Calculated properties

With r2SCAN meta-GGA, we obtain for intermetallic La2Pd2Ag3 in C2/m a states at the Fermi level per eV per atom of its element (La 5d) of 0.66, a states at the Fermi level per eV per atom of its element (La 4f) of 0.073, a states at the Fermi level per eV per atom of its element (Pd 4d) of 0.12 and a states at the Fermi level per eV per atom of its element (Ag 4d) of 0.032.